Within PET-OMat-S (machine-learned potential), the As_i^0 defect in Ti4As3 (space group I-43d, #220) (28-atom supercell, As-rich conditions) is found to have a ΔEf of 4.6 eV.
Within HSE06, the (10-10) face of Y3NiSn5 (space group P-62m, #189) (6.6 Å thick layer) is found to have a work function of 3.2 eV.
Within r²SCAN, Nb4ZnC2P (space group P-6m2) is found to have a cell length a of 3.238 angstrom and a c lattice constant of 12.44 angstrom.
A 2D form of MnSbTe (space group P3m1, #156) (1 layer thick) was studied in HSE06, where its DOS near EF (about ±0.2 eV) equals 0.436 states/eV per atom, its electron spin polarization in an energy window around EF equals 41.95 % and its maximum local spin moment equals 3.909 Bohr magnetons.
Within PET-OMat-S (machine-learned potential), CuIrS2 (space group P21/m, #11) (remark: without LO-TO splitting) is found to have an ω_max(Γ) of 430 cm^-1.
RuCo3CuAl3 (space group P4mm, #99) was studied in r2SCAN+rVV10, where its DOS near EF (about ±0.4 eV) equals 0.555 states/eV per atom, its electron spin polarization in an energy window around EF equals -38.00 % and its maximum local spin moment equals 1.997 Bohr magnetons.
Within PET-OMAD-S (machine-learned potential), Au4Cu5Zn (space group C2/m, #12) is found to have a formation energy of -0.1 eV atom⁻¹.
CdHg4SeTe4 (space group Imm2) was studied in HISS, where its calculated direct gap Eg,dir equals 0.410 eV.